* Ru₄MoHf₅ (P4/mmm), (110)-oriented surface, 4.5 Å film: HSE06 computed E_gap 0.00 eV